HSE06 gives hexagonal Ba4 Ga1 Ge7 [P$\bar{6}$m2] an enthalpy of formation of -0.49 eV per atom.